compound, case, method, remark, result
I4/mcm TlInSe2(211) on C2/m Ga2O3(100), -, r²SCAN+rVV10, -, separation work 0.47 J/m2; smallest cross-interface atomic separation 2.28 Å; interface dipole (ID) 0.26 eV
"AlSb(110) (F-43m) grown on CuAlTe2(110) (I-42d), coincidence cell 2", -, r²SCAN+rVV10, -, separation work 0.57 J/m2; min. cross-interface atomic distance 2.31 Å; interfacial dipole step Δ_dip -0.02 eV
GdTaO4(001) (P2/c)/GaAs(110) (F-43m) heterointerface, -, r²SCAN+rVV10 with HSE06 band edges, 4f levels left out, valence band lineup (GdTaO4 measured from GaAs) -3.79 eV; conduction band lineup (GdTaO4 measured from GaAs) 0.51 eV
TaZn on amorphous Al2O3, -, r2SCAN, a learned potential made the glass, vacuum work function of the separated metal slab 4.035 eV; unrelaxed work of separation 1.151 J/m2
Au5Sn on AlN(10-10), -, r²SCAN with HSE06 band edges, this method failed its lab check, n-type barrier height 2.89 eV; p-type barrier height 2.72 eV
Pnma CaMnO3(100) on P2/c Lu2WO6(001), -, r²SCAN+rVV10, -, separation work 1.86 J/m2; smallest cross-interface atomic separation 1.99 Å; interface dipole (ID) -0.68 eV
Ti2Ga3/β-Ga2O3(001), -, r2SCAN, -, interface energy per unit area -0.13 J/m2
YPt3/AlGaN2(0001), -, r2SCAN, -, interface energy per unit area 1.20 J/m2
crystalline MoZrC2 on amorphous ZrO2 with 4.5 O/nm² between them, -, r2SCAN, a learned potential made the glass, vacuum work function of the separated metal slab 5.066 eV
N-doped NiGe(010)/Ge(001) interface (N on Ge site), 1.55×10¹⁴ per cm², HSE06, another sort of site lies lower; an idealized interface; the same calculation in r2SCAN failed its lab check, "total energy with the impurity replacing Ge in the interior of Ge minus that with it at the main interface site 1.82 eV; substitutional impurity energy in the third atomic plane of germanium, referenced to the principal interface site 1.39 eV; energy on the Ge site in the first atomic layer of NiGe relative to the main interface site 0.00 eV; energy at the Ge site in bulk NiGe relative to the main interface site 2.47 eV"
Cu(110) (Fm-3m) grown on CaZn2As2(0001) (P-3m1), -, r²SCAN+rVV10, -, smallest cross-interface atomic separation 2.41 Å; interface dipole (ID) 0.26 eV
ZnS(110) (F-43m) grown on BaS(100) (Fm-3m), -, r²SCAN+rVV10, -, separation work 0.40 J/m2; smallest cross-interface atomic separation 2.36 Å; interface dipole (ID) 1.59 eV
Ag3Sn(021) (Pmmn) grown on Ba2MgWO6(111) (Fm-3m), -, r²SCAN+rVV10, -, smallest cross-interface atomic separation 2.16 Å; interface dipole (ID) 2.28 eV
Mo(110) (Im-3m) on an YF3(010) (Pnma) substrate, -, r²SCAN+rVV10 with HSE06 band edges, this method failed a lab check: a barrier's change between two metals on one substrate, n-type barrier height 3.33 eV; p-type barrier height 6.98 eV
P6422 TaSi2(0001) on P-3m1 CaMg2Sb2(0001), -, r²SCAN+rVV10, -, smallest cross-interface atomic separation 2.57 Å; interface dipole (ID) 0.86 eV
"SrHfO3/KNbxSb1−xO3 (x = 0.5) heterostructure, strained to SrHfO3 (001)", -, a dielectric-dependent hybrid with spin–orbit coupling, -, valence band lineup (SrHfO3 measured from KNb0.5Sb0.5O3) -0.347 eV; calculated band gap of SrHfO3 6.437 eV; calculated band gap of KNb0.5Sb0.5O3 3.836 eV
I41/amd HfSiO4(100) on Fm-3m PbSe(110), -, r²SCAN+rVV10 with HSE06 band edges, -, valence band lineup (HfSiO4 measured from PbSe) -3.79 eV
Pd3Sn(110) (Pm-3m) grown on CdS(110) (F-43m), -, r²SCAN+rVV10, -, smallest cross-interface atomic separation 2.36 Å; interface dipole (ID) -0.36 eV
amorphous SiO2/largely crystalline HfO2 with a mixed oxide layer of 75% Nb and 25% Dy, -, r2SCAN, a learned potential made the glass, threshold-voltage change (ΔVTH) -0.151 V; thickness gain 3.143 Å; per-cation energy referenced to the corresponding crystalline oxide -0.098 eV
P21/m MoTe2(001) on F-43m AlP(110), -, r²SCAN+rVV10, -, smallest cross-interface atomic separation 3.52 Å; interface dipole (ID) -0.12 eV
YGe on GaN(10-10), -, r2SCAN, -, interface energy per unit area 0.78 J/m2
Ag/BAs(110), -, r2SCAN, -, interface energy per unit area 1.44 J/m2
LaTaO4(100) (P2_1/c) grown on KH(110) (Fm-3m), -, r²SCAN+rVV10, -, separation work 1.14 J/m2; smallest cross-interface atomic separation 2.32 Å; interface dipole (ID) 0.87 eV
PbHfO3/Na0.5Ag0.5TaO3 on La0.5Y0.5ScO3(001), -, a dielectric-dependent hybrid with spin–orbit coupling, -, valence band lineup (PbHfO3 measured from Na0.5Ag0.5TaO3) 0.403 eV; calculated band gap of PbHfO3 3.059 eV; calculated band gap of Na0.5Ag0.5TaO3 3.521 eV
Si0.59375Ge0.28125Sn0.125/Si0.21875Ge0.78125 on Ge(001), -, HSE06 with spin–orbit coupling, -, conduction band lineup (Si0.21875Ge0.78125 measured from Si0.59375Ge0.28125Sn0.125) 0.217 eV; valence band lineup (Si0.59375Ge0.28125Sn0.125 measured from Si0.21875Ge0.78125) -0.165 eV; calculated band gap of Si0.59375Ge0.28125Sn0.125 0.761 eV; calculated band gap of Si0.21875Ge0.78125 0.813 eV
RhSi(100) (P2_13) on a Sr3SiO(010) (Pnma) substrate, -, r²SCAN+rVV10 with HSE06 band edges, this method failed a lab check: a barrier's change between two metals on one substrate, n-type barrier height 0.74 eV; p-type barrier height -0.05 eV
Pb solute in Ti at 600 K, -, r2SCAN, -, free energy of solute segregation to grain boundaries -0.359 eV; segregation energy at the most favorable site -0.486 eV; ΔV per solute atom 6.013 Å^3
HfC/β-Ga2O3(001), -, r2SCAN, -, interface energy per unit area -2.32 J/m2
monolayer PtSe2/Al(100) interface, -, r²SCAN+rVV10, -, unrelaxed work of separation W_sep 0.576 J/m2; interlayer spacing at the contact 2.554 Å; contact work function 4.408 eV; ΔE_vac on adding the sheet 0.517 eV
"film of crystalline Mo3ZrN4 on a-ZrO2, interfacial oxygen 7 nm⁻²", -, r²SCAN with HSE06 band edges, a learned potential made the glass; doubtful, p-type barrier height 4.057 eV
Fm-3m NbN(100) on Imma Zn2SnO4(001) [spinel (100)], -, r²SCAN+rVV10, -, smallest cross-interface atomic separation 2.15 Å; interface dipole (ID) -0.48 eV
MnIr(101) (P4/mmm) grown on BeAl2O4(100) (Pnma), -, r²SCAN+rVV10, this method failed a lab check: work of separation, separation work 2.47 J/m2